{"formula": "Cu3MoO6", "sg": "No. 1", "xc": "a learned potential, which relaxed it where DFT didn't", "volume, as a learned potential alone relaxes it [Å³ per atom]": 12.57, "formation energy, as a learned potential alone relaxes it [eV per atom]": -1.113, "energy above rivals, as a learned potential alone relaxes it [meV per atom]": 151}